Simulation summary

Calculations on the step Ti(CH3)Cl3* + SiI3* → Ti(CH3)Cl2* + SiClI3* on the Si-terminated (021) facet of C49-TiSi2 (axes a < c < b) with r2SCAN+rVV10//rev-vdW-DF2 (remark: the same calculation in rev-vdW-DF2 missed its lab check; an adsorbed state has a lower form, perhaps behind a barrier; the surface itself rearranges; an adsorbate has partly split; DFT didn't follow the whole path) yield an activation barrier from the separately adsorbed reactants of 0.63 eV. Calculations on the reaction RhCl3* + B* → RhCl2* + BCl* on Rh(111) precovered with 23.8 B per nm² (1.01 nm² cell) with RPBE//rev-vdW-DF2 (remark: the surface itself rearranges; the layer rearranges into a lower form than its reference; an adsorbed state may be short-lived; it may split as it lands; the layer has a lower arrangement that the search missed; the barrier may be too high, as the path starts above the reactants' lowest state) yield an activation barrier from the separately adsorbed reactants of 1.44 eV.